vacancy-ordered double perovskite Cs2PtCl6 (space group Fm-3m), +1.5% biaxial strain in the (001) plane, other dimensions held by GLLB-SC (remark: doubtful) → average electron effective mass 1.06 m_0
ordered WSe1.5Te0.5 (space group P-3m1), P-3m1 configuration, 24% heteroatomic pairs by GLLB-SC (remark: doubtful) → average electron effective mass 0.52 m_0
BiLiO3 (space group R-3) by PBEsol → average electron effective mass 0.36 m_0
AlN7Sc3Y3 (space group Cm) by r2SCAN → average electron effective mass 0.26 m_0